Computed values

* monoclinic SrAl2O4 [#4], -0.5% biaxial strain in the (100) plane: r2SCAN meta-GGA (remark: doubtful) hole eff. mass (directional harmonic avg.) 4.547 m_0
* wolframite-type InVO4: mBJ hole eff. mass (directional harmonic avg.) 1.602 m_0
* trigonal Pt9LiAg2 [#164], -0.8% biaxial strain in the (0001) plane: SevenNet-0 (machine-learned potential) mean atomic volume 15.6 A^3/atom
* orthorhombic LaPtSnSi [#63]: optB88-vdW DOS within ~0.2 eV of E_F 0.335 states/eV per atom
* tetragonal BaLaFeTaO6 [#82], -2.4% uniaxial strain along [100]: HSE06 hybrid DFT maximum site-projected spin moment 3.659 μB
* tetragonal URh2Pb2 [#139]: HSE06 hybrid DFT calculated energy gap 0.00 eV
* tetragonal CSe2 [#136], at 0.5 GPa: PET-OMAD-S+D3(BJ) (machine-learned potential) (remark: without LO-TO splitting) highest-frequency Γ mode without LO–TO splitting 1281 cm⁻¹
* ScGeSbTe4 [R3m]: vdW-DF-C09 DOS within ~0.2 eV of E_F 0.114 states/eV per atom
* CsRbK4Cl6 [C2/m]: PET-OMat-S (machine-learned potential) minimum optical phonon frequency ω_min at the Γ point (imaginary modes negative) 40.77 cm⁻¹
* tetragonal HfMn2Zn3 [#123]: AM05 net spin moment 0.00 Bohr magnetons per atom
* cubic LiLuNiGe [#216]: DFT (PBEsol) (remark: without LO-TO splitting) highest-frequency Γ mode without LO–TO splitting 408 cm⁻¹
* orthorhombic YPd [#63]: mBEEF calculated energy gap 0.00 eV
* tetragonal Rh8Cu [#139]: WC (remark: doubtful: it includes the strain energy of another functional's geometry) formation energy per atom 0.06 eV per atom
* rhombohedral NiCr2SnO6 [#146], +0.75% biaxial strain in the (11-20) plane: r2SCAN meta-GGA a 5.134 Å, c-axis lattice parameter 13.86 Å, ρ_calc 5.985 g/cm^3, mean NN distance 1.990 Å, shortest Sn–neighbor distance in the first coordination shell 2.028 Å, d_max from Sn to its first coordination shell 2.143 Å
* tetragonal IrRh6Zn [#123]: DFT (PBEsol) (remark: without LO-TO splitting) highest-frequency Γ mode without LO–TO splitting 241 cm⁻¹
* cubic V3Sb [#223], on the lattice of Nb3Sb: r2SCAN meta-GGA mean NN distance 2.717 Å, mean bond length between the V site and its 14 nearest neighbours 3.068 Å
* CaSn2S3 [P-3m1], at 3 GPa: HSE06 hybrid DFT absorption edge at α = 10 μm⁻¹ 2.282 eV, R at 589 nm 34.67 %, optical constant n at 589 nm 3.841, extinction coefficient at 589 nm 0.292, optical constant n at 193 nm 1.407, extinction coefficient at 193 nm 2.470
* cubic Cd3SbCl3 [#221], on the lattice of Cd3SbBr3: optB88-vdW Poisson's ratio (Voigt–Reuss–Hill average) 0.282, polycrystalline longitudinal sound velocity 3.336 km s⁻¹, v_t (polycrystal) 1.839 km s⁻¹, θ_D from the mean sound velocity 198.0 K
* rhombohedral LiScHf2O6 [#146]: G0W0+BSE binding energy of the lowest zero-momentum exciton 0.878 eV, lowest optically allowed excitonic transition energy 6.020 eV, n_BSE(589 nm) 2.083
* tetragonal CaLuSeS [#99]: HSE06 hybrid DFT mean atomic volume 22.3 A^3/atom
* Ag2WBr6 [R-3], -0.75% biaxial strain in the (0001) plane: r2SCAN+rVV10 mean atomic volume 26.4 A^3/atom
* orthorhombic Co3Pd4Ni [#25], +1% uniaxial strain along [010]: EAM (force field) mean atomic volume 13.2 A^3/atom
* hexagonal IrCu11 [#189], on the lattice of IrCo11: DFT (PBEsol) DOS within ~0.4 eV of E_F 0.409 states/eV per atom
* cubic UAl2 [#227], +2.4% uniaxial strain along [001], other dimensions held: PET-OMat-S (machine-learned potential) (remark: without LO-TO splitting) highest-frequency Γ mode without LO–TO splitting 409 cm⁻¹